Calculated properties

With r²SCAN + Landauer transport, we obtain for C at the (11-22)[1-100] symmetric tilt grain boundary in hcp Ru (interstitial, 1.06 solute atoms per nm²) (remark: this method missed its lab check on pure metals' clean boundaries; may not be converged) an additional specific resistance due to the solute of 0.005 fΩ m², an area-normalized resistance of 0.397 fΩ m², an electron reflection coefficient R (mean) of 40.0 % and a Landauer conductance per unit area of 1.008 ×10¹⁵ S/m².